With GGA-PBEsol, we obtain for CsKTl₂Se₄ in I422, #97 a mh* (harmonic average over directions) of 0.550 m₀, a polycrystalline shear modulus in the Voigt-Reuss-Hill approximation of 10.34 GPa, a Young's modulus E in the Hill approximation of 26.46 GPa, a maximum phonon frequency at Γ (simulation cell) of 190.1 cm^-1, a mixing enthalpy with respect to I4/mcm KTlSe₂ and I4/mcm CsTlSe₂ of 11.45 meV/atom and a Poisson's ratio (Hill) of 0.280.
Calculations on the (100) surface of NdIrSi3 in I4mm (6.3 Å film) with GGA-PBEsol yield a ⟨dNN⟩ of 2.492 Å, a separation of the film's two opposite outermost atomic planes of 4.328 Å and a shortest interatomic distance of 2.300 Å.
With GGA-PBEsol, we obtain for a (010)-oriented film of Sr₄RhAg (~14 Å thick, indexed on the ordered crystal's axes, outermost Sr replaced by La) a ⟨dNN⟩ of 2.992 Å, a vertical distance between the top and bottom atoms of 11.64 Å and a substituent–host nearest-neighbor distance in the film of 2.673 Å.
Calculations on InGa3P3Sb in Pm with MACE-MPA-0+D3(BJ) (machine-learned potential) yield a ΔEf of -0.21 eV per atom.
With GGA-PBEsol, we obtain for the CsPdO₆I (11-20) surface in P312, #149 (d_slab = 7.7 Å) a calculated band gap of 0.15 eV.
Calculations on Sc substituting for Lu in LuCo3B2 in P6/mmm (1 in 6) with r²SCAN+SOC yield a substitutional energy of -0.10 eV.
With DFT-LDA, we obtain for Sn replacing Al (SnAl) in AlB₂ in P6/mmm, #191 (sublattice concentration 1/8) a DOS within ~0.4 eV of EF of 0.148 states/eV per atom.
Calculations on Ba4Ag2O in P21/m with GGA-PBEsol yield a DOS within ~0.4 eV of EF of 0.709 states/eV per atom, a polycrystalline shear modulus in the Voigt-Reuss-Hill approximation of 7.41 GPa, a Young's modulus E in the Hill approximation of 19.52 GPa, a Poisson's ratio (Hill) of 0.317, an aggregate compressional wave velocity VP of 2.351 km s⁻¹ and a polycrystalline shear wave velocity of 1.217 km s⁻¹.